DFT results

Calculations on intermetallic HfZr$_{3}$Mo$_{8}$ (R3m, #160) with DFT-r2SCAN yield an ε$_{2}$^inter(0.5 eV) of 30, an ε$_{2}$^inter(0.75 eV) of 25, an ε$_{2}$^inter(1 eV) of 42, an ε$_{2}$^inter(1.25 eV) of 44, an ε$_{2}$^inter(1.5 eV) of 50 and an ε$_{2}$^inter(2 eV) of 40. With DFT-r2SCAN, we obtain for DyFeSi (dysprosium iron silicide) (P4/nmm, #129) an ε$_{2}$^inter(0.5 eV) of 64, an ε$_{2}$^inter(0.75 eV) of 38, an ε$_{2}$^inter(1 eV) of 27, an ε$_{2}$^inter(1.25 eV) of 23, an ε$_{2}$^inter(1.5 eV) of 19 and an ε$_{2}$^inter(2 eV) of 15. Calculations on intermetallic Nd$_{4}$MgRu (F$\bar{4}$3m, #216) with DFT-r2SCAN yield an ε$_{2}$^inter(3 eV) of 14 and an ε$_{2}$^inter(5 eV) of 4.0. With DFT-r2SCAN, we obtain for Nb2VW3Mo6 (Immm) an ε$_{2}$^inter(0.5 eV) of 48, an ε$_{2}$^inter(0.75 eV) of 32, an ε$_{2}$^inter(1 eV) of 36, an ε$_{2}$^inter(1.25 eV) of 37, an ε$_{2}$^inter(1.5 eV) of 33 and an ε$_{2}$^inter(2 eV) of 27. With DFT-r2SCAN, we obtain for intermetallic Ag$_{2}$ZnGa$_{8}$ (C2/m, #12) an ε$_{2}$^inter(0.5 eV) of 134, an ε$_{2}$^inter(0.75 eV) of 93, an ε$_{2}$^inter(1 eV) of 69, an ε$_{2}$^inter(1.25 eV) of 50, an ε$_{2}$^inter(1.5 eV) of 42 and an ε$_{2}$^inter(2 eV) of 29. Calculations on intermetallic CrNi$_{2}$Zn (P4/mmm, #123) with DFT-r2SCAN yield an ε$_{2}$^inter(3 eV) of 13 and an ε$_{2}$^inter(5 eV) of 8.1. With DFT-r2SCAN, we obtain for Tb$_{5}$Ge$_{3}$B (P6$_{3}$/mcm, #193) an ε$_{2}$^inter(3 eV) of 12 and an ε$_{2}$^inter(5 eV) of 10. With DFT-r2SCAN, we obtain for intermetallic Y$_{3}$RhZn$_{2}$ (Cmmm, #65) an ε$_{2}$^inter(3 eV) of 10 and an ε$_{2}$^inter(5 eV) of 8.9. With DFT-r2SCAN, we obtain for La2RhSi2 (C2/m) an ε$_{2}$^inter(3 eV) of 13 and an ε$_{2}$^inter(5 eV) of 8.7. Calculations on Sr$_{2}$Pd$_{3}$CuSi$_{4}$ (strontium palladium copper silicide) (P$\bar{4}$m2, #115) with DFT-r2SCAN yield an ε$_{2}$^inter(0.5 eV) of 57, an ε$_{2}$^inter(0.75 eV) of 48, an ε$_{2}$^inter(1 eV) of 30, an ε$_{2}$^inter(1.25 eV) of 23, an ε$_{2}$^inter(1.5 eV) of 17 and an ε$_{2}$^inter(2 eV) of 9.4. With DFT-r2SCAN, we obtain for intermetallic ZrNbMo (Imma, #74) an ε$_{2}$^inter(3 eV) of 20 and an ε$_{2}$^inter(5 eV) of 13. With DFT-r2SCAN, we obtain for MgRu$_{2}$Sb (magnesium ruthenium antimonide) (Fm$\bar{3}$m, #225) an ε$_{2}$^inter(3 eV) of 14 and an ε$_{2}$^inter(5 eV) of 6.5. Calculations on intermetallic Zr$_{2}$NiIr (Pmn2$_{1}$, #31) with DFT-r2SCAN yield an ε$_{2}$^inter(3 eV) of 16 and an ε$_{2}$^inter(5 eV) of 12. With DFT-r2SCAN, we obtain for LaHgGe (lanthanum mercury germanide) (C2/m, #12) an ε$_{2}$^inter(0.5 eV) of 42, an ε$_{2}$^inter(0.75 eV) of 32, an ε$_{2}$^inter(1 eV) of 34, an ε$_{2}$^inter(1.25 eV) of 27, an ε$_{2}$^inter(1.5 eV) of 23 and an ε$_{2}$^inter(2 eV) of 13. With DFT-r2SCAN, we obtain for LaAu (Cmcm) an ε$_{2}$^inter(3 eV) of 4.9 and an ε$_{2}$^inter(5 eV) of 6.0. Calculations on TiNbGaN (P-6m2) with DFT-r2SCAN yield an ε$_{2}$^inter(3 eV) of 14 and an ε$_{2}$^inter(5 eV) of 9.9. With r²SCAN+rVV10, we obtain for In$_{2}$Te$_{3}$ (diindium tritelluride) (P$\bar{3}$m1, #164) an ε$_{2}$^inter(0.5 eV) of 8.0, an ε$_{2}$^inter(0.75 eV) of 4.0, an ε$_{2}$^inter(1 eV) of 2.5, an ε$_{2}$^inter(1.25 eV) of 2.7, an ε$_{2}$^inter(1.5 eV) of 3.3 and an ε$_{2}$^inter(2 eV) of 8.4. Calculations on intermetallic TiFe$_{3}$ (Cmcm, #63) with DFT-r2SCAN yield an ε$_{2}$^inter(0.5 eV) of 42, an ε$_{2}$^inter(0.75 eV) of 32, an ε$_{2}$^inter(1 eV) of 26, an ε$_{2}$^inter(1.25 eV) of 25, an ε$_{2}$^inter(1.5 eV) of 25 and an ε$_{2}$^inter(2 eV) of 23. Calculations on intermetallic Sr$_{2}$RhAuIn$_{4}$ (Amm2, #38) with DFT-r2SCAN yield an ε$_{2}$^inter(0.5 eV) of 62, an ε$_{2}$^inter(0.75 eV) of 36, an ε$_{2}$^inter(1 eV) of 27, an ε$_{2}$^inter(1.25 eV) of 26, an ε$_{2}$^inter(1.5 eV) of 17 and an ε$_{2}$^inter(2 eV) of 16. With DFT-r2SCAN, we obtain for Sc3HfZr2N6 (C2/m) an ε$_{2}$^inter(3 eV) of 2.1 and an ε$_{2}$^inter(5 eV) of 5.3. With DFT-r2SCAN, we obtain for ScZrAu6 (Pmm2) an ε$_{2}$^inter(0.5 eV) of 84, an ε$_{2}$^inter(0.75 eV) of 42, an ε$_{2}$^inter(1 eV) of 30, an ε$_{2}$^inter(1.25 eV) of 22, an ε$_{2}$^inter(1.5 eV) of 17 and an ε$_{2}$^inter(2 eV) of 15. With DFT-r2SCAN, we obtain for BaPdCu$_{5}$P$_{2}$ (barium palladium copper phosphide) (P4/mmm, #123) an ε$_{2}$^inter(0.5 eV) of 17, an ε$_{2}$^inter(0.75 eV) of 17, an ε$_{2}$^inter(1 eV) of 16, an ε$_{2}$^inter(1.25 eV) of 17, an ε$_{2}$^inter(1.5 eV) of 20 and an ε$_{2}$^inter(2 eV) of 15. Calculations on ScMnCoGe$_{2}$ (scandium manganese cobalt germanide) (I$\bar{4}$m2, #119) with DFT-r2SCAN yield an ε$_{2}$^inter(0.5 eV) of 34, an ε$_{2}$^inter(0.75 eV) of 29, an ε$_{2}$^inter(1 eV) of 36, an ε$_{2}$^inter(1.25 eV) of 26, an ε$_{2}$^inter(1.5 eV) of 19 and an ε$_{2}$^inter(2 eV) of 17. Calculations on intermetallic CaRh$_{2}$GaSn (P4/nmm, #129) with DFT-r2SCAN yield an ε$_{2}$^inter(0.5 eV) of 80, an ε$_{2}$^inter(0.75 eV) of 46, an ε$_{2}$^inter(1 eV) of 34, an ε$_{2}$^inter(1.25 eV) of 25, an ε$_{2}$^inter(1.5 eV) of 20 and an ε$_{2}$^inter(2 eV) of 16. Calculations on intermetallic Sc$_{3}$ZrSn$_{2}$ (Cmmm, #65) with DFT-r2SCAN yield an ε$_{2}$^inter(0.5 eV) of 39, an ε$_{2}$^inter(0.75 eV) of 32, an ε$_{2}$^inter(1 eV) of 32, an ε$_{2}$^inter(1.25 eV) of 25, an ε$_{2}$^inter(1.5 eV) of 22 and an ε$_{2}$^inter(2 eV) of 18. Calculations on intermetallic Sc$_{3}$Ni$_{6}$In$_{2}$ (Im$\bar{3}$m, #229) with DFT-r2SCAN yield an ε$_{2}$^inter(0.5 eV) of 106, an ε$_{2}$^inter(0.75 eV) of 49, an ε$_{2}$^inter(1 eV) of 32, an ε$_{2}$^inter(1.25 eV) of 33, an ε$_{2}$^inter(1.5 eV) of 48 and an ε$_{2}$^inter(2 eV) of 22. With DFT-r2SCAN, we obtain for intermetallic Hf$_{6}$CuAl$_{2}$ (P$\bar{6}$2m, #189) an ε$_{2}$^inter(3 eV) of 11 and an ε$_{2}$^inter(5 eV) of 8.4. Calculations on YV$_{6}$Sn$_{2}$Ge$_{4}$ (yttrium vanadium tin germanide) (P6/mmm, #191) with DFT-r2SCAN yield an ε$_{2}$^inter(3 eV) of 14 and an ε$_{2}$^inter(5 eV) of 15. Calculations on intermetallic CaAg$_{2}$Sn (Pmmn, #59) with DFT-r2SCAN yield an ε$_{2}$^inter(3 eV) of 9.7 and an ε$_{2}$^inter(5 eV) of 4.6. Calculations on NiS (nickel monosulfide) (P6$_{3}$/m, #176) with DFT-r2SCAN yield an ε$_{2}$^inter(0.5 eV) of 26, an ε$_{2}$^inter(0.75 eV) of 40, an ε$_{2}$^inter(1 eV) of 53, an ε$_{2}$^inter(1.25 eV) of 26, an ε$_{2}$^inter(1.5 eV) of 17 and an ε$_{2}$^inter(2 eV) of 13. With DFT-r2SCAN, we obtain for YMgIr (Pnma) an ε$_{2}$^inter(3 eV) of 15 and an ε$_{2}$^inter(5 eV) of 5.6. With DFT-r2SCAN, we obtain for intermetallic Li$_{4}$CaIn$_{8}$ (I4/mmm, #139) an ε$_{2}$^inter(3 eV) of 11 and an ε$_{2}$^inter(5 eV) of 2.6.